## gas-phase reaction IrI2 → IrI + I
PBE0-D3(BJ) results
remark: spin-orbit coupling is treated only roughly
Ir-I distance to the leaving ligand in the reactant: 2.481 Å
total Wiberg-Mayer bond order to the leaving ligand: 0.98
relaxed force constant of the bond that breaks: 221 N/m
Bader charge on the leaving ligand in the reactant: -0.16 e
electronic dissociation energy to unrelaxed fragments: 322 kJ/mol